{"formula": "BaO₃Sb", "sg": "C2/m, No. 12", "xc": "DFT-HSE06", "mean atomic volume [A^3/atom]": 15.2}
{"formula": "NbMnRuGa", "sg": "F-43m", "case": "-1.5% biaxial strain in the (001) plane", "xc": "DFT (LDA)", "mean atomic volume [A^3/atom]": 13.2}
{"formula": "HgPb₂Sn₂Te₅", "sg": "P1, No. 1", "xc": "PET-OMAD-S (machine-learned potential)", "mean atomic volume [A^3/atom]": 31.1}
{"formula": "PtSi₂", "sg": "Pnnm, No. 58", "xc": "CHGNet 0.3.0 (machine-learned potential)", "mean atomic volume [A^3/atom]": 16.2}
{"formula": "GeNiTi", "sg": "P6̄2m, No. 189", "xc": "DFT-r2SCAN", "mean atomic volume [A^3/atom]": 13.7}
{"formula": "AgAuO₂Sn", "sg": "C2/c, No. 15", "xc": "SCAN+rVV10", "mean atomic volume [A^3/atom]": 16.4}
{"formula": "N₃OTaY₂", "sg": "Immm, No. 71", "case": "external pressure of 10 GPa", "xc": "DFT-r2SCAN", "mean atomic volume [A^3/atom]": 13.0}
{"formula": "Al₃Cu₂", "sg": "I4/mmm, No. 139", "xc": "DFT-r2SCAN", "mean atomic volume [A^3/atom]": 13.7}
{"formula": "Nb₂TaW₆", "sg": "C2/m, No. 12", "xc": "DFT-r2SCAN", "mean atomic volume [A^3/atom]": 16.5}
{"formula": "AlCo₄Pt₄", "sg": "I4/mmm, No. 139", "xc": "SevenNet-0 (machine-learned potential)", "mean atomic volume [A^3/atom]": 13.4}
{"formula": "As₂Au₂BaMg", "sg": "P3̄m1, No. 164", "xc": "DFT-r2SCAN", "mean atomic volume [A^3/atom]": 22.8}
{"formula": "Bi₂Ca₂CsK", "sg": "P4mm, No. 99", "xc": "DFT-HSE06", "mean atomic volume [A^3/atom]": 43.8}